First-principles data

Pb$_5$Sn$_3$Te$_8$ (space group Cmmm, orthorhombic), neutral vacant Sn site (Va$_{\mathrm{Sn}}$) (site 2 of 2), 32-atom cell, μ$_i$ = μ$_i$(pure element)
functional: r2SCAN+SOC
remark: doubtful: it includes the strain energy of another functional's geometry
energy of formation: 1.2 eV

YTlP$_2$Se$_6$ (space group P2$_1$, monoclinic), neutral vacant Se site (Va$_{\mathrm{Se}}$) (site 2 of 6), 40-atom cell, μ$_i$ = μ$_i$(pure element)
functional: r2SCAN
energy of formation: 0.8 eV

ZrIr$_2$Pd (space group P4/mmm, tetragonal), neutral vacant Pd site (Va$_{\mathrm{Pd}}$), 32-atom cell, μ$_i$ = μ$_i$(pure element)
functional: r2SCAN+SOC
remark: doubtful
energy of formation: 2.6 eV

Pb$_7$Se$_4$Te$_3$ (space group Immm, orthorhombic), neutral native Te interstitial (Te$_{\mathrm{i}}$), 28-atom cell, μ$_i$ = μ$_i$(pure element)
functional: LDA
remark: doubtful: it includes the strain energy of another functional's geometry
energy of formation: 1.2 eV

Ga$_6$AlBAs$_8$ (space group Pm, monoclinic), neutral H in an interstitial position (H$_{\mathrm{i}}$), 32-atom cell, μ$_i$ = μ$_i$(pure element)
functional: r2SCAN
energy of formation: 0.3 eV

In4Al3P7 (space group R3m), neutral O interstitial, 42-atom cell, from the pure elements
functional: SevenNet-l3i5 (machine-learned potential)
energy of formation: -2.2 eV

hexagonal sodium phosphide (space group P6$_3$/mmc, hexagonal), neutral vacant P site (Va$_{\mathrm{P}}$), 24-atom supercell, P-rich conditions
functional: r2SCAN
energy of formation: 3.4 eV

ScSbSe2Te (space group P1), neutral Sc vacancy (next to 3 Se and 3 Te), 30-atom cell, from the pure elements
functional: PET-OMat-S (machine-learned potential)
remark: doubtful: it includes the strain energy of another functional's geometry
energy of formation: 3.9 eV